Within r²SCAN, TaAl (space group No. 166) is found to have an electronic density of states near the Fermi level (within about 0.2 eV) of 0.579 states/eV per atom and a Fermi-surface average of vF of 5.020 10⁵ m/s.
HfRuTiN3 (space group No. 156) (on the lattice of HfZrTiN3) was studied in GGA-PBE, where its electronic density of states near the Fermi level (within about 0.2 eV) equals 0.586 states/eV per atom, its polarization-averaged intraband plasma energy equals 2.642 eV, its in-plane Drude plasma frequency equals 3.065 eV, its unscreened plasma frequency along c equals 1.466 eV, its orientationally averaged ρλ figure of merit equals 16.25 10⁻¹⁶ Ω m² and its bulk resistivity × MFP, basal plane equals 12.59 10⁻¹⁶ Ω m².
fcc Pd was studied in optB88-vdW, where its electronic density of states near the Fermi level (within about 0.2 eV) equals 2.226 states/eV per atom, its Fermi-surface average of vF equals 2.717 10⁵ m/s, its GH equals 43.79 GPa, its isotropic Young's modulus in the Voigt–Reuss–Hill (VRH) scheme equals 121.0 GPa, its C11 equals 198.5 GPa and its C12 equals 155.0 GPa. Measurements on Pd (Fm-3m) find a shear modulus of 44.1 GPa (polycrystal, 293 K), a Young's modulus of 121 GPa (isotropic mean value), a C11 of 227.1 GPa (cubic, single crystal) and a C12 of 173 GPa (fcc).
Nb2VN3 (space group No. 187) was studied in r²SCAN, where its electronic density of states near the Fermi level (within about 0.2 eV) equals 0.109 states/eV per atom.
Within LAK, Ir2PtNiGe4 (space group No. 6) is found to have an electronic density of states near the Fermi level (within about 0.2 eV) of 0.165 states/eV per atom.
Within GGA-PBEsol, Ag2PdSiO4 (space group No. 119) is found to have an electronic density of states near the Fermi level (within about 0.2 eV) of 0.324 states/eV per atom.
Au5Sb (space group No. 155) (+0.8% biaxial strain in the (0001) plane) was studied in LAK (remark: doubtful), where its electronic density of states near the Fermi level (within about 0.2 eV) equals 0.241 states/eV per atom.
Within r²SCAN, ordered Nb0.5Ta0.5 (space group No. 166) (on the lattice of NbMo) is found to have an electronic density of states near the Fermi level (within about 0.2 eV) of 1.140 states/eV per atom.
Within DFT-LDA, PdNi3Ge4 (space group No. 6) is found to have an electronic density of states near the Fermi level (within about 0.2 eV) of 0.297 states/eV per atom.
Within r²SCAN, ZrTi4N5 (space group C2/m) (-3% uniaxial strain along [010]) is found to have an electronic density of states near the Fermi level (within about 0.2 eV) of 0.382 states/eV per atom.
Within PBE+D3(BJ), CaZn2 (space group No. 191) is found to have an electronic density of states near the Fermi level (within about 0.2 eV) of 0.673 states/eV per atom and a Fermi-surface average of vF of 6.094 10⁵ m/s.
Within rev-vdW-DF2, FeB-type HfSi (space group Pnma) (-3% biaxial strain in the (001) plane, other dimensions held) is found to have an electronic density of states near the Fermi level (within about 0.2 eV) of 0.232 states/eV per atom.
Within GGA-PBE, a sheet of VZrTiS6 is found to have an electronic density of states near the Fermi level (within about 0.2 eV) of 0.531 states/eV per atom, a spin polarization near the Fermi level of 94.61 % and a highest spin moment of any atom of 0.967 μ_B.
Ge2FeTaO6 (space group No. 123) was studied in GGA-PBEsol, where its electronic density of states near the Fermi level (within about 0.2 eV) equals 0.434 states/eV per atom, its spin polarization near the Fermi level equals -74.46 % and its highest spin moment of any atom equals 2.167 μ_B.
InAuO (space group No. 123) was studied in r2SCAN+rVV10 (remark: doubtful: it relaxed to a cell whose proportions differ from the given one's by over 8%), where its electronic density of states near the Fermi level (within about 0.2 eV) equals 0.270 states/eV per atom, its Fermi-surface average of vF equals 5.785 10⁵ m/s, its C11 equals 72.20 GPa, its C12 equals 92.65 GPa, its C13 equals 95.38 GPa and its C33 equals 154.6 GPa.
KSnO3 (space group No. 99) was studied in rSCAN, where its electronic density of states near the Fermi level (within about 0.2 eV) equals 0.973 states/eV per atom.
TaZr2C2N (space group No. 156) was studied in GGA-PBEsol, where its electronic density of states near the Fermi level (within about 0.2 eV) equals 0.302 states/eV per atom, its polarization-averaged intraband plasma energy equals 5.406 eV, its in-plane Drude plasma frequency equals 5.597 eV, its unscreened plasma frequency along c equals 5.002 eV, its orientationally averaged ρλ figure of merit equals 11.40 10⁻¹⁶ Ω m² and its bulk resistivity × MFP, basal plane equals 10.65 10⁻¹⁶ Ω m².
Within SCAN, MgSiAs2 (space group No. 156) is found to have an electronic density of states near the Fermi level (within about 0.2 eV) of 0.136 states/eV per atom.
A sheet of WMo3SeTe7 (+0.5% biaxial strain in its plane) was studied in GGA-PBEsol, where its electronic density of states near the Fermi level (within about 0.2 eV) equals 0.294 states/eV per atom, its strain energy per atom equals 0.426 meV per atom and its average in-plane stress σ2D (+ tensile, − compressive) equals 1.029 N/m.
Within GGA-PBE, LaIr5 (space group No. 191) is found to have an electronic density of states near the Fermi level (within about 0.2 eV) of 1.238 states/eV per atom.
Within GGA-PBE, NiZnS2 (space group No. 12) (remark: doubtful) is found to have an electronic density of states near the Fermi level (within about 0.2 eV) of 0.142 states/eV per atom.
Within GGA-PBEsol, YPtGa3 (space group No. 119) is found to have an electronic density of states near the Fermi level (within about 0.2 eV) of 0.425 states/eV per atom.
RuCuAl4 (space group No. 97) (+0.5% uniaxial strain along [110]) was studied in GGA-PBE, where its electronic density of states near the Fermi level (within about 0.2 eV) equals 0.512 states/eV per atom, its strain energy per atom equals 0.170 meV per atom and its uniaxial stress σ (positive in tension) equals 0.758 GPa.
NbRuAl2 (space group I-4m2) was studied in r²SCAN, where its electronic density of states near the Fermi level (within about 0.2 eV) equals 0.478 states/eV per atom and its Fermi-surface average of vF equals 4.141 10⁵ m/s.